Calculated properties

We ran MACE-MPA-0+D3(BJ) (machine-learned potential) on Ga3AlAs4 (space group P3m1) (-0.75% uniaxial strain along [0001]) and found that its E(ε) − E(0) is 0.578 meV/atom and its longitudinal stress in uniaxial tension (+) or compression (−) is -1.078 GPa. We ran r2SCAN on Cu2CN2 (space group I4/mmm) (-2.25% biaxial strain in the (100) plane) and found that its E(ε) − E(0) is 6.367 meV/atom and its mean in-plane stress (negative in compression) is -3.687 GPa. We ran EAM (force field) on Co9PtNi2 (space group P4/mmm) (+3% biaxial strain in the (001) plane) and found that its E(ε) − E(0) is 7.245 meV/atom and its mean in-plane stress (negative in compression) is 2.958 GPa. We ran LDA on Na3Cl2I (space group P-3m1) (+2.4% biaxial strain in the (0001) plane) and found that its E(ε) − E(0) is 3.185 meV/atom and its mean in-plane stress (negative in compression) is 0.949 GPa. When GeSi3O8 (space group Immm) (-1.5% biaxial strain in the (001) plane) is calculated with PBEsol, the E(ε) − E(0) is 10.10 meV/atom and the mean in-plane stress (negative in compression) is -12.87 GPa. We ran PET-OMat-S (machine-learned potential) on YScSi2O7 (space group C2) (+1.5% biaxial strain in the (001) plane, other dimensions held) and found that its E(ε) − E(0) is 5.561 meV/atom and its mean in-plane stress (negative in compression) is 4.636 GPa. When BaO6BrCl (space group Cc) (+1.6% biaxial strain in the (010) plane) is calculated with PBEsol, the E(ε) − E(0) is 1.041 meV/atom and the mean in-plane stress (negative in compression) is 0.698 GPa. When BN (space group P-6m2) (-2.4% biaxial strain in the (0001) plane) is calculated with rev-vdW-DF2, the E(ε) − E(0) is 37.26 meV/atom and the mean in-plane stress (negative in compression) is -29.46 GPa.